Computed values

Measurements on CsPbCl3 (cubic perovskite, Pm-3m) at ambient pressure find a shear modulus of 5.67 GPa (323 K, Hill average of single-crystal constants, pulse ultrasonic elastic constants). With PBE, we obtain for cubic cesium lead chloride (at 2 GPa) an orientationally averaged effective hole mass (harmonic average) of 0.179 m_0, a shear modulus (VRH average) of 10.90 GPa, a Hill-averaged Young's modulus of 29.23 GPa, a single-crystal elastic constant C11 of 69.08 GPa and a single-crystal elastic constant C12 of 11.58 GPa. Calculations on Al₄Ga₃N₅As₂ (space group R3m) with PW91 yield a density of states within about 0.4 eV of the Fermi energy of 0.160 states/eV per atom. Calculations on NiCu₂Be (space group P4/mmm) with MACE-MPA-0 (machine-learned potential) yield a formation energy of -0.09 eV per atom. With MACE-MPA-0 (machine-learned potential), we obtain for MgCdSn2O4 (space group Amm2) (remark: doubtful: it relaxed to a cell whose proportions differ from the given one's by over 8%) a lowest optical phonon frequency at Γ (imaginary shown as negative) of -40.22 1/cm. Calculations on HfNb₃Si₃Ge (space group Pm) (+1% uniaxial strain along [010]) with PBEsol yield a volume per atom of 16.0 Å3/atom. Calculations on Ir₃HgN (space group Pm3̄m) with MS2 yield a calculated band gap of 0.00 eV. With PBEsol, we obtain for Cr2VWMn4 (space group R-3m) (+1.5% biaxial strain in the (0001) plane) a volume per atom of 11.7 Å3/atom. Calculations on HfTiO4 (space group Pc) (on the lattice of HfZrO4) with GW (G₀W₀@PBE) yield a calculated minimum direct energy gap of 4.558 eV. Calculations on ordered NaAgSe₀.₂₅S₀.₂₅Te₀.₅ (space group I4mm) (+3.6% biaxial strain in the (001) plane) with PET-OMat-S+D3(BJ) (machine-learned potential) yield an energy relative to the unstrained structure of 9.764 meV per atom and a mean in-plane stress (negative in compression) of 1.775 GPa. Calculations on Li3Mn3SbO8 (space group C2/m) (+1.2% biaxial strain in the (001) plane) with MACE-MPA-0 (machine-learned potential) yield a volume per atom of 11.4 Å3/atom. With r2SCAN+D3(BJ), we obtain for GaB₇N₈ (space group Imm2) a density ρ of 2.746 g/cm^3, an average nearest-neighbor distance ⟨dNN⟩ of 1.477 Å, an a of 2.578 Å, a b lattice parameter of 26.57 Å, a lattice parameter c of 4.546 Å and an avg. NN distance at the Ga site (3 neighbors) of 1.648 Å. Calculations on SnReS₂Se₂ (space group P3m1) (+1.5% biaxial strain in the (0001) plane) with rev-vdW-DF2 yield a volume per atom of 22.2 Å3/atom. With PBEsol, we obtain for MgSO₄ (magnesium sulfate) (space group Cmcm) (-1.5% biaxial strain in the (001) plane) (remark: doubtful) an orientationally averaged effective hole mass (harmonic average) of 2.003 m_0. Calculations on Ba2LaTaO6 (space group C2/m) with CHGNet 0.3.0 (machine-learned potential) yield a volume per atom of 16.6 Å3/atom. Calculations on Ba₆ZnV₂O₁₂ (space group C2/m) with r²SCAN yield a maximum local spin moment of 0.000 Bohr magnetons. Calculations on CrCoP (space group Pmn21) with PBE yield an a of 3.520 Å, a b lattice parameter of 5.708 Å and a lattice parameter c of 6.697 Å. With PBE+D3, we obtain for ordered GaSe₀.₅S₀.₅ (space group R3m) a volume per atom of 23.4 Å3/atom. Calculations on In₅AlN₆ (space group P31m) with PBEsol (remark: doubtful: the gap is so narrow that the bands may be inverted) yield an orientationally averaged effective hole mass (harmonic average) of 0.125 m_0. Calculations on Ag2Cu3NiSn2 (space group Pm) (-3% uniaxial strain along [010]) with PET-OMat-S (machine-learned potential) yield a volume per atom of 15.9 Å3/atom. With PBE0@PBE, we obtain for MgAl₄ZrN₆ (space group Cm) a calculated minimum direct energy gap of 5.629 eV. With revPBE, we obtain for Mg3ZnO4 (space group Cmmm) (remark: doubtful: it includes the strain energy of another functional's geometry) a formation energy of -2.19 eV per atom. With MACE-MPA-0 (machine-learned potential), we obtain for CdAgCu (space group Imma) a volume per atom of 17.5 Å3/atom. With r2SCAN+D3(BJ), we obtain for In₂CS (space group P3m1) (+1% biaxial strain in the (0001) plane) an energy relative to the unstrained structure of 2.289 meV per atom and a mean in-plane stress (negative in compression) of 1.775 GPa. In the lab, unstrained SiC (3C, F-43m) shows a smallest direct gap of 6.0 eV (298 K). Calculations on 4H-silicon carbide (+0.8% biaxial strain in the (0001) plane) with PBEsol yield a calculated minimum direct energy gap of 3.268 eV.